Computed values

BeLuRbS₃ (No. 63); r²SCAN; electron band mass 0.60 m₀
URa₂O₄ (No. 55); r2SCAN+U; electron band mass 0.51 m₀
LuBaLiS₃ (No. 63); r²SCAN; electron band mass 0.47 m₀
Tl₂LiSbS₄ (No. 82); r2SCAN+rVV10; electron band mass 1.20 m₀
InScMgS₄ (No. 74); r²SCAN; electron band mass 0.26 m₀
Ga₂AuLiSe₄ (No. 82); r²SCAN; electron band mass 0.15 m₀
Zn₂CuSeO₆ (No. 15); r²SCAN; electron band mass 0.35 m₀
ZrPuCa₂N₄ (No. 10); r²SCAN; electron band mass 0.43 m₀
KTlB2Cl8 (R-3); r2SCAN+rVV10; electron band mass 3.20 m₀
OsLiNaBr₆ (No. 163); r2SCAN+rVV10; electron band mass 8.60 m₀
HgMg₃Po₄ (No. 215); r2SCAN+rVV10; electron band mass 0.07 m₀
beta′-As₂Te₃ (No. 11); r2SCAN+rVV10; electron band mass 0.12 m₀; vs measured: As2Te3 (C2/m): electron mass = 0.36 m_e (300 K)